PBE+U predicts that Fe2 Ge2 O5 in P-3m1, no. 164 has a net moment of 0.9 μB/atom.
PBE+D3(BJ) gives Hf1 Se10 Ti4 in P-3m1, no. 164 (uniaxially strained by +1.5% along [1-100]) a density of states within about 0.4 eV of the Fermi level of 0.296 states/eV per atom, an energy relative to the unstrained cell of 1.498 meV/atom and a uniaxial stress, positive in tension of 1.584 GPa.